Task: estimate the r2SCAN meta-GGA result for Ba2SrMoO6 (No. 87).
Answer: average Ba Bader charge 1.60 e, average Sr Bader charge 1.58 e, average Mo Bader charge 2.89 e and average O Bader charge -1.28 e

Task: estimate the r²SCAN+rVV10 result for TlCdCl3 (No. 62).
Answer: average Tl Bader charge 0.76 e, average Cd Bader charge 1.21 e and average Cl Bader charge -0.66 e

Q: What does r²SCAN+rVV10 give for ordered Cs1.5Na0.5ThTe3 (No. 12)?
A: The average Cs Bader charge is 0.76 e, the average Na Bader charge is 0.86 e, the average Th Bader charge is 2.06 e and the average Te Bader charge is -1.21 e.

Task: estimate the r2SCAN meta-GGA result for U4Ni11Ga20 (No. 12).
Answer: average U Bader charge 1.37 e, average Ni Bader charge -0.57 e and average Ga Bader charge 0.04 e

Q: What does r2SCAN meta-GGA give for Y3FeAl3Sn2 (No. 189)?
A: The average Y Bader charge is 1.56 e, the average Fe Bader charge is -1.74 e, the average Al Bader charge is 0.35 e and the average Sn Bader charge is -1.99 e.

Q: What does r2SCAN meta-GGA give for Ni4Pt15Cu (No. 123)?
A: The average Ni Bader charge is 0.56 e, the average Pt Bader charge is -0.18 e and the average Cu Bader charge is 0.50 e.

Q: What does r2SCAN meta-GGA give for CsAuF4 (Immm)?
A: The average Cs Bader charge is 0.95 e, the average Au Bader charge is 1.53 e and the average F Bader charge is -0.62 e.

Task: estimate the r2SCAN meta-GGA result for LaRh2Al2 (No. 139).
Answer: average La Bader charge 1.53 e, average Rh Bader charge -2.51 e and average Al Bader charge 1.74 e

Q: What does r2SCAN meta-GGA give for ordered Ta1.5Nb1.5B2 (No. 38)?
A: The average Ta Bader charge is 1.07 e, the average Nb Bader charge is 0.73 e and the average B Bader charge is -1.35 e.

Task: estimate the r2SCAN meta-GGA result for Y7Ni2Se2 (No. 44).
Answer: average Y Bader charge 1.25 e, average Ni Bader charge -2.64 e and average Se Bader charge -1.64 e

Q: What does r2SCAN meta-GGA give for HfZrFe (No. 12)?
A: The average Hf Bader charge is 0.62 e, the average Zr Bader charge is 1.06 e and the average Fe Bader charge is -1.67 e.

Q: What does r2SCAN meta-GGA give for Li16Ta2ON8 (No. 148)?
A: The average Li Bader charge is 0.86 e, the average Ta Bader charge is 2.27 e, the average O Bader charge is -1.75 e and the average N Bader charge is -2.07 e.

Q: What does r2SCAN meta-GGA give for NaMnSb (P4/nmm)?
A: The average Na Bader charge is 0.83 e, the average Mn Bader charge is 0.62 e and the average Sb Bader charge is -1.45 e.

Task: estimate the r²SCAN+U result for AlVO3 (No. 1).
Answer: average Al Bader charge 2.58 e, average V Bader charge 1.90 e and average O Bader charge -1.49 e

Q: What does r2SCAN meta-GGA give for Sr2Ni17 (No. 166)?
A: The average Sr Bader charge is 1.30 e and the average Ni Bader charge is -0.15 e.

Q: What does r2SCAN meta-GGA give for BaLa4Ti4O15 (No. 158)?
A: The average Ba Bader charge is 1.58 e, the average La Bader charge is 2.17 e, the average Ti Bader charge is 2.30 e and the average O Bader charge is -1.30 e.

Task: estimate the r²SCAN+rVV10 result for AuTeSe4 (C2/m).
Answer: average Au Bader charge 0.11 e, average Te Bader charge 0.41 e and average Se Bader charge -0.13 e

Task: estimate the r2SCAN meta-GGA result for Y3Mg3PtCuAg (P-6).
Answer: average Y Bader charge 1.57 e, average Mg Bader charge 1.27 e, average Pt Bader charge -3.22 e, average Cu Bader charge -3.02 e and average Ag Bader charge -2.29 e

Q: What does r²SCAN+U give for K3Np(PO4)2 (No. 11)?
A: The average K Bader charge is 0.87 e, the average Np Bader charge is 2.28 e, the average P Bader charge is 3.85 e and the average O Bader charge is -1.57 e.

Q: What does r2SCAN meta-GGA give for Sc6Fe2Bi (No. 71)?
A: The average Sc Bader charge is 1.10 e, the average Fe Bader charge is -2.27 e and the average Bi Bader charge is -2.06 e.

Q: What does r2SCAN meta-GGA give for V2CoPtH (P4/mmm)?
A: The average V Bader charge is 1.09 e, the average Co Bader charge is -0.01 e, the average Pt Bader charge is -1.59 e and the average H Bader charge is -0.57 e.

Task: estimate the r2SCAN meta-GGA result for Sr3PtIn3Ge2 (No. 189).
Answer: average Sr Bader charge 1.34 e, average Pt Bader charge -1.52 e, average In Bader charge 0.08 e and average Ge Bader charge -1.36 e

Q: What does r²SCAN+rVV10 give for Na3PaGe2Se6 (No. 12)?
A: The average Na Bader charge is 0.85 e, the average Pa Bader charge is 2.14 e, the average Ge Bader charge is 0.79 e and the average Se Bader charge is -1.05 e.

Task: estimate the r²SCAN+U result for K2CeGe2O6 (C2/m).
Answer: average K Bader charge 0.86 e, average Ce Bader charge 2.48 e, average Ge Bader charge 1.81 e and average O Bader charge -1.30 e

Task: estimate the r2SCAN meta-GGA result for Sc5Sn4 (No. 193).
Answer: average Sc Bader charge 1.39 e and average Sn Bader charge -1.73 e

Task: estimate the r2SCAN meta-GGA result for TiNi4Rh (No. 216).
Answer: average Ti Bader charge 1.57 e, average Ni Bader charge -0.25 e and average Rh Bader charge -0.56 e

Task: estimate the r2SCAN meta-GGA result for Pd4Pt2Cu3 (No. 12).
Answer: average Pd Bader charge -0.10 e, average Pt Bader charge -0.28 e and average Cu Bader charge 0.32 e

Q: What does r2SCAN meta-GGA give for Ca5Mg4In4 (No. 87)?
A: The average Ca Bader charge is 1.26 e, the average Mg Bader charge is 1.10 e and the average In Bader charge is -2.68 e.

Task: estimate the r2SCAN meta-GGA result for Rb2MgPd2O6 (No. 12).
Answer: average Rb Bader charge 0.86 e, average Mg Bader charge 1.75 e, average Pd Bader charge 1.43 e and average O Bader charge -1.06 e

Task: estimate the r2SCAN meta-GGA result for Sc2ZrGa2 (No. 127).
Answer: average Sc Bader charge 1.41 e, average Zr Bader charge 0.51 e and average Ga Bader charge -1.67 e

Task: estimate the r2SCAN meta-GGA result for ordered CaRh2Sn0.5Ge1.5 (No. 115).
Answer: average Ca Bader charge 1.44 e, average Rh Bader charge -0.85 e, average Sn Bader charge 0.45 e and average Ge Bader charge 0.03 e

Task: estimate the r2SCAN meta-GGA result for Ta4Nb5W2 (No. 2).
Answer: average Ta Bader charge 0.11 e, average Nb Bader charge 0.22 e and average W Bader charge -0.77 e